## MgAuGa (space group P-62m), r2SCAN structure
hybrid DFT (HSE06) results
Sharvin conductance per unit area through the (0001) plane: 0.547 ×10¹⁵ S/m²
Sharvin conductance per unit area through the (10-10) plane: 0.481 ×10¹⁵ S/m²
Sharvin conductance per unit area through the (11-20) plane: 0.483 ×10¹⁵ S/m²
Sharvin conductance per unit area through the (10-11) plane: 0.572 ×10¹⁵ S/m²

## adsorbed H atom on the bare (111) surface of platinum, coverage of 0.94 nm⁻²
rev-vdW-DF2 results
remark: the same calculation in r2SCAN+rVV10 missed its lab check
ΔE_ads (negative means binding): -2.89 eV
E_ads (vs. ½ H2): -0.46 eV